1. added chlorine atom in amorphous TiSi, mean over cells, at the highest saddle of the easiest endless path: r2SCAN meta-GGA (remark: a learned potential made the glass) distance from Cl to the nearest host atom 2.22 Å, Cl coordination number 4
2. an extra Cl atom in amorphous W64B20N16, mean over cells, at the most stable site: r2SCAN meta-GGA (remark: a most stable site has a host atom moved to another place, and a lower one may have been missed; a learned potential made the glass) distance from Cl to the nearest host atom 2.43 Å, Cl coordination number 7.3